Computed values

## BV in Fm3̄m, -1.5% uniaxial strain along [110]
DFT-LDA results
density: 5.531 g/cm³
mean distance to the nearest neighbour: 2.097 Å
shortest distance from B to its first shell of neighbours: 2.097 Å
longest distance from B to its first shell of neighbours: 2.108 Å
mean transverse strain: 0.426 %
experimental value: unstrained BV (Cmcm): density 5.6 g/cm³ (specific gravity)

## Cs₂F₆InTl in Fm3̄m
DFT (PBE) results
density: 5.204 g/cm³
mean distance to the nearest neighbour: 2.434 Å
lattice constant a: 9.627 Å
mean distance from the In site to its 6 nearest neighbours: 2.117 Å

## ZnTe in P63mc
DFT (PBE) results
density: 5.421 g/cm³
mean distance to the nearest neighbour: 2.676 Å
lattice constant a: 4.370 Å
lattice constant c: 21.45 Å
mean distance from the Te site to its 4 nearest neighbours: 2.678 Å
experimental value: ZnTe (F-43m): density 5.636 g/cm³ (300 K)

## B1 OZn
DFT (PBEsol) results
density: 6.923 g/cm³
mean distance to the nearest neighbour: 2.137 Å
lattice constant a: 4.274 Å
mean distance from the Zn site to its 6 nearest neighbours: 2.137 Å
experimental value: density 6.91 g/cm³ (rock salt), a = 4.28 Å (NaCl type)

## C₅NbTa₄ in R3̄m
r2SCAN meta-GGA results
density: 13.03 g/cm³
mean distance to the nearest neighbour: 2.230 Å
lattice constant a: 3.161 Å
lattice constant c: 38.72 Å
mean distance from the Nb site to its 6 nearest neighbours: 2.248 Å

## TiSiC2 in P3m1, P3m1 order with 12% unlike pairs
DFT (PBE) results
density: 3.516 g/cm³
mean distance to the nearest neighbour: 1.947 Å
lattice constant a: 3.207 Å
lattice constant c: 21.21 Å

## C₂GeSn₂ in R3m
DFT (PBE) results
density: 6.311 g/cm³
mean distance to the nearest neighbour: 2.104 Å
lattice constant a: 3.138 Å
lattice constant c: 61.85 Å
mean distance from the C site to its 4 nearest neighbours: 1.976 Å

## Hf2TiCN2 in Imm2
DFT (PBE) results
density: 10.86 g/cm³
mean distance to the nearest neighbour: 2.217 Å
lattice constant a: 3.173 Å
lattice constant b: 4.504 Å
lattice constant c: 9.515 Å
mean distance from the Ti site to its 6 nearest neighbours: 2.233 Å